[r²SCAN] WNi₃Cd₂ intermetallic (space group P4/mmm, tetragonal): density of states within about 0.2 eV of the Fermi level = 0.560 states/eV per atom